With RPBE//rev-vdW-DF2, we obtain for the reaction CH3CH(CH3)OH* → CH3C(CH3)OH* + H* on Rh(111) precovered with 1.3 hfac per nm² (1.57 nm² cell, hfac: hexafluoroacetylacetonate) (remark: the clean surface's cell may differ in width) a change in transition-state energy from the clean surface, with both energies relative to the gas of -0.09 eV.